KSc2Te3 [P-3m1] by r2SCAN+rVV10 => mean atomic volume 29.5 Å^3/atom
monoclinic BaO₁₂Si₄V₂ [C2/m, #12] by r2SCAN+U => mean atomic volume 11.9 Å^3/atom